First-principles data

formula; symmetry; system; functional; remark; result
rhombohedral CoOPtSe; R3m; (11-20) slab, slab thickness = 7.9 Å; PBE; -; work function φ 4.94 eV
monoclinic AgPS3; C2/m; (110) slab, slab thickness = 22.6 Å; PBE; -; VBM depth below vacuum 5.68 eV
tetragonal C2N2Nb3Ta; I4/mmm; -; PBEsol; -; formation enthalpy -0.90 eV atom⁻¹
zinc-blende InP; F-43m; (110) slab, slab thickness = 16.8 Å; PBE; -; "average distance from each atom to its closest neighbor 2.563 Å; slab thickness between the outermost nuclei 15.21 Å; minimum nearest-neighbour distance 2.539 Å"
cubic ordered Al0.25Ga0.75P; P-43m; -; PBEsol; -; static relative permittivity 12.1
monoclinic AsP; C2; -; PBE+D3(BJ); -; volume per atom 19.6 Å^3/atom
tetragonal Pb4Se5Sn; I4/mmm; (100) slab, slab thickness = 6.4 Å; r²SCAN+rVV10; -; work function φ 4.01 eV
orthorhombic AlNbO4; Cmmm; (010) slab, slab thickness = 12.9 Å; HSE06@PBE; -; computed band gap E_g 3.57 eV
monoclinic ordered MnSi0.5Ge0.5; P2_1; (100) slab, slab thickness = 13.9 Å; PET-OMat-S (machine-learned potential); -; γ_surf 1.45 J/m^2
tetragonal BaGaLiP2; I-4m2; (100) slab, slab thickness = 7.9 Å; PBE; doubtful: it includes the strain energy of another functional's geometry; γ_surf 0.66 J/m^2
trigonal Al3As2BP2; P3m1; Pb-for-B substitution (PbB), site fraction 1/4; TPSS; doubtful: it includes the strain energy of another functional's geometry; substitution energy E_sub 0.00 eV
Ga5AlP6; Cm; (010) surface, 17.3 Å film; HSE06@PBE; -; computed lowest direct band-gap energy E_dir 2.307 eV
orthorhombic AlAsIn2Sb2; Imm2; (010) slab, slab thickness = 19.8 Å; PBEsol; doubtful: it includes the strain energy of another functional's geometry; γ_surf 0.47 J/m^2
orthorhombic GeTe; Ibam; two-dimensional crystal, 1-layer slab; HSE06; -; VBM depth below vacuum 4.97 eV
CaAl2Si2; P-3m1; (11-20) surface, 6.2 Å film; LDA; -; work function φ 4.29 eV
In2GaAl2Sb5; R3m; (11-20) surface, 9.0 Å film; PBE; -; VBM depth below vacuum 4.69 eV
tetragonal BS4V; I-4; (100) slab, slab thickness = 10.1 Å; PET-MAD-S 1.6+D3(BJ) (machine-learned potential); -; γ_surf 0.40 J/m^2
monoclinic CrN4Ti3; C2/m; (010) slab, slab thickness = 7.4 Å; PBEsol; -; work function φ 3.59 eV
trigonal CHfNZr; P3m1; -; PET-MAD-S 1.6 (machine-learned potential); -; B_0 222 GPa
trigonal CSi3Sn2; P321; -; PBEsol; -; effective mass of electrons 0.48 mₑ
Al4BiAs2Sb; R3m; (11-20) surface, 6.4 Å film; PBE; -; conduction band minimum below the vacuum level 4.85 eV
TaNbS2Se2; C2/m; sheet, 1 layer; LDA; doubtful: it includes the strain energy of another functional's geometry; formation enthalpy -0.95 eV atom⁻¹
trigonal Cs2F6Sn; P-3m1; (11-20) slab, slab thickness = 12.6 Å; PBE+D3(BJ); doubtful: it includes the strain energy of another functional's geometry; γ_surf 0.43 J/m^2
CuBi2; I4/mcm; (101) surface, 8.8 Å film; PBE; -; work function φ 4.10 eV